At the WC level, Ta3Nb in Fm-3m (remark: doubtful: it includes the strain energy of another functional's geometry) shows a ΔE_mix vs. Im-3m Nb and Im-3m Ta of -0.444 meV atom⁻¹.